DFT results

Sn3SiO8 in Cmmm, +2% biaxial strain in the (100) plane by BLYP -> mean electron effective mass 0.19 electron masses
KTlTe in Pnma by PBEsol -> mean electron effective mass 0.48 electron masses
GaAl₂As₃ in P3m1 by PBEsol -> mean electron effective mass 0.08 electron masses
Ba2ScNbO6 in Pmm2 by PBE -> mean electron effective mass 1.11 electron masses